{"compound": "melt-quenched amorphous InGaZnO4 (quench rate 270 K/ps)", "system": "In atom (neighbours O at 2.02, 2.10, 2.12, 2.14 and 2.43 Å; nearest metal Zn at 2.89 Å; 2.45 Å from the defect) at an O vacancy (charge +2; the missing O was bonded to 2 In and 1 Zn; nearest metals Zn at 2.0 Å, In at 2.5 Å, In at 2.6 Å, Zn at 2.8 Å and Zn at 3.0 Å)", "method": "HSE06 ΔSCF on r²SCAN geometries", "remark": "not checked against measurements; a learned potential made the glass; includes a lasting rearrangement of the glass; without the cell's charged background, about 0.2 eV higher per unit of positive charge", "core-level In 3d binding-energy shift (relative to its element's mean in the defect-free film) [eV]": 0.21}